First-principles data

crystal  symmetry  theory  2p-projected electron count per O site in the occupied bands  centroid of the occupied O 2p PDOS (E_VBM = 0) [eV]  2p-projected electron count per F site in the occupied bands  centroid of the occupied F 2p PDOS (E_VBM = 0) [eV]
C14H12CoF2O6  P21/c  r2SCAN+rVV10  4.8  -5.10  5.1  -6.88